First-principles data

Formula  Symmetry  Method  Rigidity modulus [GPa]  Young's modulus [GPa]  Poisson ratio  Mass density [g/cm^3]  Bulk modulus [GPa]  A$_U$
tetragonal LaAu$_2$ZnGa  I-4m2  DFT-r2SCAN  15.3  43.7  0.43  10.6  97.8  3.6
tetragonal CaAgIn$_3$  I4mm  DFT-r2SCAN  23.7  61.8  0.30  6.44  52.4  0.29
orthorhombic Ag$_2$SeO$_4$  Fddd  DFT-r2SCAN  7.8  22.6  0.44  5.77  58.7  4.1
orthorhombic ErNiGa$_4$  Cmcm  DFT-r2SCAN  53.3  136  0.28  8.46  101  0.34
YFe2C2  Fddd  DFT-r2SCAN  80.1  216  0.35  6.75  236  0.93
tetragonal Ta$_2$WO$_6$  P4$_2$/mnm  r2SCAN+U  98.6  260  0.32  9.98  237  2.5
orthorhombic ScGeSi  Cmcm  DFT-r2SCAN  67.6  162  0.20  4.56  86.5  0.58
monoclinic La$_2$Mo$_2$Si$_2$C  C2/m  DFT-r2SCAN  61.1  155  0.27  6.53  111  0.63
hexagonal Ti$_2$IrGa$_3$  P6$_3$/mmc  DFT-r2SCAN  64.5  168  0.30  8.91  139  0.50
Hf2CoCu  P21/m  DFT-r2SCAN  47.9  130  0.36  12.2  150  1.3
tetragonal BiZrSi$_2$O$_8$  I-4m2  DFT-r2SCAN  81.9  214  0.31  5.76  183  1.5
orthorhombic Ni$_6$AlB$_2$  Immm  DFT-r2SCAN  95.9  252  0.31  7.75  224  0.13